{"compound": "the fcc Cu(111) / 2.7 O atoms per nm² / hcp Ru(0001) junction", "system": "listed from the bottom up, matched at 13:12 surface cells, strained by up to 1.4%, each crystal's close-packed rows turned from the last one's by 16°", "method": "RPBE", "remark": "the same calculation in r2SCAN missed its lab check; an idealized interface; a lower structure may exist", "W_sep at the weakest cut [J/m²]": 1.69}
{"compound": "Cl in place of one N atom 2.4 Å below the N-terminated ε-TaN(10-11) surface", "method": "rev-vdW-DF2", "remark": "metastable, as the impurity lies over 1 eV lower away from the site", "signed vertical distance of Cl above the clean slab's top atoms [Å]": -2.31, "Δr(Cl) relative to the lattice site [Å]": 0.11, "shortest Cl–Ta distance [Å]": 2.24, "shortest Cl–N distance [Å]": 2.71, "net Bader charge of Cl [e]": -0.93, "maximum host-atom displacement [Å]": 0.31}
{"compound": "borophosphosilicate glass (BPSG) with 3 B and 2 P atoms per 14 Si atoms (Si28B6P4O75 cell)", "system": "reaction B-O + NH3 → B-NH2 + H-O of one molecule with one B-O bond, at one 1.36 Å bond picked for a low product, with the attacked B bonded to 3 O, and the leaving O to 1 B and 1 Si at an angle of 149° to the bond", "method": "PBE0-D3(BJ) on r²SCAN+rVV10 geometries", "remark": "barely checked against measurements; the glass is a bond-switching model; probably about 0.2 eV too low, to judge by coupled cluster on molecules", "energy of the activated complex relative to the free gas and the bare glass [eV]": 0.72, "reaction barrier measured from the molecule's most stable state beside the bond [eV]": 1.60}
{"compound": "Si22C22O33H66 supercell representing low-k OSG (SiCOH) with one terminal methyl per Si", "system": "reaction Si-CH3 + NH3 → Si-NH2 + CH4 of one molecule with one Si-CH3 bond, at one 1.85 Å bond picked as typical, with the attacked Si bonded to 3 O and 1 C, and the leaving C to 3 H and 1 Si at angles of 110°, 111° and 112° to the bond", "method": "r²SCAN+rVV10", "remark": "this method missed its lab check on reaction energies; the glass is a bond-switching model", "Gibbs free energy of reaction at 25 °C with the byproduct released to the gas phase and each gas at 1 bar [eV]": -0.70, "Gibbs free energy of reaction at 400 °C with the byproduct released to the gas phase and each gas at 1 bar [eV]": -0.68, "Gibbs free energy of reaction at 900 °C with the byproduct released to the gas phase and each gas at 1 bar [eV]": -0.65}
{"compound": "interstitial H in amorphous In-Ga-Zn oxide (In:Ga:Zn = 3:1:2)", "system": "mean over sites", "method": "DD-PBE0 + transition-state theory with r²SCAN prefactors", "remark": "a learned potential made the glass; not checked against measurements; only 8 of 28 sites gave a value; in r2SCAN it would probably ionise first at some sites; a larger cell would probably lower r2SCAN's barrier at most sites", "log10 rate constant (s⁻¹) at 100 °C for transfer of H from metal to oxygen forming OH, lowest-barrier path, charge state -1": -3.1, "log10 rate constant (s⁻¹) at 250 °C for transfer of H from metal to oxygen forming OH, lowest-barrier path, charge state -1": 1.6, "log10 rate constant (s⁻¹) at 400 °C for transfer of H from metal to oxygen forming OH, lowest-barrier path, charge state -1": 4.2}
{"compound": "a vacancy of Hf in free-standing monolayer 1T-HfSe2", "method": "HSE06 hybrid DFT", "remark": "one charge is never the lowest in HSE06 (negative U); such values missed their lab check", "(0/1-) defect level above the top of the valence band [eV]": 1.16, "(0/1-) defect level below the bottom of the conduction band [eV]": 0.20, "(0/-1) transition level referenced to vacuum [eV]": -4.97, "(1-/2-) defect level above the top of the valence band [eV]": 0.88, "(1-/2-) defect level below the bottom of the conduction band [eV]": 0.49, "(-1/-2) transition level referenced to vacuum [eV]": -5.26}
{"compound": "gas-phase reaction MoOCl3 + HI → MoOCl2I + HCl", "method": "ωB97M-V//ωB97X-D3(BJ)", "remark": "this method missed its lab check on activation energies", "enthalpy of activation at 298 K (doublet pathway, from separated reactants) [kJ/mol]": -1.7}
{"compound": "AlMe2Cl on the clean (0001) surface of ruthenium", "system": "coverage 0.99 per nm², intact", "method": "RPA@PBEsol//r²SCAN+rVV10", "remark": "not checked against measurements; counts from the monomer, though the vapour can be largely dimers; at best metastable, as a reacted form is lower in r2SCAN+rVV10", "adsorbate binding energy Eb (more negative = stronger binding) [eV]": -1.55}
{"compound": "cyclo[CH(SiI)CHCHCHCH]* → Cp(ads) + SiI* on the Si-terminated (111) surface of NiSi2", "method": "r²SCAN+rVV10//rev-vdW-DF2", "remark": "not checked against measurements", "ΔE_rxn (species adsorbed separately) [eV]": 0.33}
{"compound": "Al5Mo", "space_group": "R-3c", "system": "0.2 at.% excess Al", "method": "RPBE + dilute-defect thermodynamics", "remark": "the same calculation in r2SCAN missed its lab check on diffusion in compounds; a lower path may exist", "c-axis effective activation energy for diffusion mediated by Al interstitials at 300 °C, E_f + Em [eV]": 4.52, "c-axis effective activation energy for diffusion mediated by Mo interstitials at 300 °C, E_f + Em [eV]": 7.52}
{"compound": "bare amorphous InGaZnO4", "system": "reaction Hf(NMe2)3* → Hf(NMe2)2* + NMe2* (further dissociation; following Hf(NMe2)4 → Hf(NMe2)3* + NMe2*; the grafted Hf is bonded to two O of the surface), 1.16 nm² cell", "method": "r²SCAN+rVV10", "remark": "not checked against measurements; one patch of a glass that a learned potential made; other bonds change too", "activation barrier relative to an intermediate [eV]": 0.92, "backward barrier from an intermediate [eV]": 1.22}
{"compound": "calcium-doped wurtzite ZnO (41.7% of cation sites)", "system": "stress-free, one quasi-random Zn28Ca20O48 cell", "method": "DFT-LDA", "remark": "not checked against measurements", "cell parameter a [Å]": 3.456, "lattice parameter c [Å]": 5.045}
{"compound": "Ti-substituted ZrO2 (monoclinic, P21/c) with a Ti cation fraction of 12.5%", "system": "clamped to the polar phase's (001) plane at 0% biaxial strain, in its own lowest orientation, one quasi-random Zr28Ti4O64 cell", "method": "r²SCAN+rVV10", "cell volume normalized per cation site [Å^3]": 34.14, "σin-plane, mean (+ tensile, − compressive) [GPa]": 0.4}
{"compound": "a single Mo adatom on Cu(111) with Sn in a quarter of its top layer", "method": "transition-state theory on RPBE with r²SCAN+rVV10's prefactor", "remark": "not checked against measurements; functionals disagree on its spin; the added element's arrangement is assumed", "jump rate per path along the easiest diffusion direction at 25 °C [s⁻¹]": 4.6e+07, "jump rate per path along the easiest diffusion direction at 100 °C [s⁻¹]": 3.8e+08, "jump rate per path along the easiest diffusion direction at 250 °C [s⁻¹]": 4.1e+09, "jump rate per path along the easiest diffusion direction at 400 °C [s⁻¹]": 1.6e+10}
{"compound": "gaseous SiF2I", "system": "name: difluoroiodosilyl radical", "method": "ωB97X-D3(BJ)", "mode 1 harmonic frequency (6 modes sorted low to high) [cm⁻¹]": 164, "mode 2 harmonic frequency (6 modes sorted low to high) [cm⁻¹]": 196, "mode 3 harmonic frequency (6 modes sorted low to high) [cm⁻¹]": 331, "mode 4 harmonic frequency (6 modes sorted low to high) [cm⁻¹]": 408, "mode 5 harmonic frequency (6 modes sorted low to high) [cm⁻¹]": 864, "mode 6 harmonic frequency (6 modes sorted low to high) [cm⁻¹]": 933}
{"compound": "monoclinic Ga2O3", "system": "C replacing O, on the O site with 3 Ga neighbours at a mean 1.87 Å, net spin 0 μB at charge 0 and 1 μB at charge -1", "method": "DD-r²SCAN", "ΔQ in the one-dimensional configuration coordinate diagram (0/-1) [amu^½ Å]": 4.00, "peak atomic displacement for the 0/-1 charge-state pair [Å]": 0.62}
{"compound": "4H-SiC", "space_group": "P63mc", "system": "Te on C's site, on the 2a site with 4 Si neighbours at a mean 1.89 Å, in the growth that favours it most, with chemical potentials relative to the elements of -0.21 eV for Te and -0.59 eV for C", "method": "r²SCAN with HSE06 band edges", "remark": "a lower state may be missing; not converged with the cell's size; not checked against measurements", "charge-state +2 formation energy (EF at the VB maximum) [eV]": 3.35, "defect formation energy at mid-gap [eV]": 6.49}
{"compound": "gas-phase reaction WO(OiPr)4 → WO(OH)(OiPr)3 + propene", "method": "PBE0-D3(BJ)", "imaginary frequency of the transition state (absolute value) [cm⁻¹]": 960, "interatomic distance between carbon and hydrogen in the transition state, for the bond that breaks [Å]": 1.209, "interatomic distance between oxygen and carbon in the transition state, for the bond that breaks [Å]": 2.334, "r‡(O···H), forming [Å]": 1.565}
{"compound": "amorphous Si3N4 terminated with 4.3 F atoms and 4.3 NH groups per nm²", "system": "etch step (*N)3SiF + HF(g) → (*N)2SiF2 + *NH (HF breaking the Si-N back bond), at the Si that starts bonded to F at 1.58, N at 1.73, N at 1.77 and N at 1.80 Å, whose 1.80 Å bond breaks, 1.16 nm² cell", "method": "rev-vdW-DF2//r²SCAN+rVV10", "remark": "not checked against measurements; one patch of a glass that a learned potential made; one site of one small amorphous model; the surface is metastable, as it has a lower form", "E_ads = E(surface + reactant) − E(surface) − E(reactant) [eV]": -0.47}
{"compound": "gas-phase reaction Si(iPr)Cl3 → SiCl3 + iPr", "method": "ωB97M(2)//PBE0-D3(BJ)", "bond dissociation enthalpy, ΔH_298 [kJ/mol]": 376.7}
{"compound": "a-Al2O3 (7.2 OH/nm²)", "system": "reaction [C4H7O2]* + MoO2Cl2 → Cl* + [C4H7O2]MoO2Cl* at a full inhibitor layer of butanoic acid (bound by nPrCOOH + OH* → C4H7O2* + H2O; 4.5 per nm²), 1.11 nm² cell", "method": "rev-vdW-DF2//r²SCAN+rVV10", "remark": "not checked against measurements; an unconfirmed saddle; one patch of a glass that a learned potential made; the slab has a lower form", "apparent activation energy relative to the separated reactants [eV]": 0.94, "activation energy from the adsorbed state [eV]": 1.34}
{"compound": "a-Ta2O5 (4.7 OH/nm²)", "system": "surface O atom (bonded to H and Ta, and to Hf of the adsorbate; 0.9 Å below the adsorbate-free surface's top heavy atom; one of 2 alike) beside the adsorbed product of the step O-HfCl3* + H2O → O-HfCl2(OH)* + HCl (earlier: HfCl4 binds at O-H and loses Cl as HCl), coverage 0.79 per nm²", "method": "r²SCAN ΔSCF on r²SCAN+rVV10 geometries", "remark": "its lab check passed, but had no case like this; one small patch, and a learned potential made the glass; the surface is metastable, as it has a lower form; the product may have lower forms", "O 1s BE (vs. E_vac of the adsorbate-free surface, one-point calibration to experiment) [eV]": 536.70, "O 1s core-level shift with respect to the substrate line [eV]": 1.47, "O 1s CLS in the initial-state approximation, relative to the substrate peak [eV]": 0.35, "final-state component of the O 1s CLS (referenced to the substrate line) [eV]": 1.12}
{"compound": "quartz (SiO2)", "space_group": "P3221", "system": "P replacing Si next to an O monovacancy, charge +1, C1 symmetry", "method": "PBEsol at r²SCAN's lattice", "mean P–O distance (defect P to 3 O neighbours) [Å]": 1.565}
{"compound": "Mo(110) (clean surface)", "system": "ordered monolayer of the amine C10H6F17N (R-NH2 → RNH2*, R = 1H,1H,2H,2H-perfluorodecyl), 3.58 molecules per nm², 1 per cell", "method": "optB88-vdW on rev-vdW-DF2 geometries", "remark": "this kind of calculation missed its lab check; such changes were mostly too negative; noisy by about 0.05 eV", "work function shift relative to the uncoated surface [eV]": -1.16}
{"compound": "the gas-phase dissociative electron attachment e⁻ + ZrEtCl3 → ZrCl3 + C2H5⁻", "method": "PBE0-D3(BJ)//ωB97X-D3(BJ)", "remark": "not checked against measurements", "thermochemical threshold at 0 K [eV]": 3.14}
{"compound": "a-GaZnO (Ga:Zn = 1:2)", "system": "O atom (neighbours Ga at 1.82 Å (which has 4 O), Zn at 1.92 Å (4 O), Zn at 1.93 Å (4 O); 2.99 Å from the defect) at an O vacancy (charge 0; the missing O was bonded to 4 Zn; nearest metals Zn at 1.5 Å, Zn at 1.5 Å, Zn at 1.8 Å, Ga at 2.9 Å and Zn at 3.0 Å)", "method": "LAK ΔSCF on r²SCAN geometries", "remark": "not checked against measurements; a learned potential made the glass", "O 1s BE shift vs. mean O BE of the defect-free film [eV]": -0.69}
{"compound": "unsupported (111) nanosheet comprising 5 cationic layers of orthorhombic Pbcn-HfO2", "system": "indexed on a 4.9 × 5.7 × 5.2 Å cell, with 2 H2O taken up on each face per 48 Å² cell", "method": "r²SCAN+rVV10", "remark": "not checked against measurements", "percent change in the distance between cation planes 1 and 2 with respect to the bulk (counting inward from each surface and averaging the two) [%]": 0.5, "percent change in the distance between cation planes 2 and 3 with respect to the bulk (counting inward from each surface and averaging the two) [%]": 0.1}
{"compound": "gas-phase reaction Ta(NtBu)(OH)3 → Ta(NtBu)(OH)2 + OH", "method": "a collision-limit estimate on r²SCAN-D4//PBE0-D3(BJ)", "remark": "not checked against measurements", "upper limit of log10 k∞ (k∞ in s⁻¹) at 200 °C": -37.1, "upper limit of log10 k∞ (k∞ in s⁻¹) at 300 °C": -27.2, "upper limit of log10 k∞ (k∞ in s⁻¹) at 400 °C": -20.3}
{"compound": "yttrium-doped wurtzite Al0.67Sc0.33N (16.7% of cation sites)", "system": "(0001) film at -3% biaxial strain, one quasi-random Al24Sc16Y8N48 cell", "method": "r²SCAN+rVV10", "crystal density [g/cm3]": 3.858, "effective polar optical phonon frequency in the plane normal to c [cm⁻¹]": 568, "effective polar phonon frequency along c [cm⁻¹]": 471}
{"compound": "gas-phase reaction WF6 + cyclo[NHSiH2NHSiH2] → W(cyclo[NSiH2NHSiH2])F5 + HF", "system": "second reactant: a molecular model of a silazane ring of two Si; surface modeled: silicon nitride", "method": "ωB97X-D3(BJ)", "remark": "a structure keeps a stray imaginary mode", "reaction entropy ΔSr (298 K, 1 bar) [J/(mol K)]": -6.0, "ΣZPE(products) − ΣZPE(reactants) [kJ/mol]": -6.6}
{"compound": "short-circuited Cu(111)/Pca2_1-Hf0.5Zr0.5O2(001)/Cu(111) heterostructure", "system": "8 cation planes thick, ordered alloy, fcc Cu strained to fit the film, abrupt single-domain model, polarization counted from cubic fluorite, at the interface that the polarization points away from", "method": "r²SCAN+rVV10", "remark": "not checked against measurements", "interface distance d from the film's terminal cations to the electrode's first atomic layer [Å]": 2.89, "buckling of the interfacial electrode plane [Å]": 0.59, "Bader charge per unit area of the electrode half nearer the interface [e/nm²]": 2.47, "average Bader charge per O atom in the film's outermost O layer [e]": -1.25, "furthest extent of the film's oxygen beyond its last cation layer towards the electrode [Å]": 1.70}
{"compound": "gas-phase reaction TaEtCl4 → TaEtCl3 + Cl", "method": "r²SCAN-D4//PBE0-D3(BJ)", "bond dissociation enthalpy, ΔH_298 [kJ/mol]": 385.3}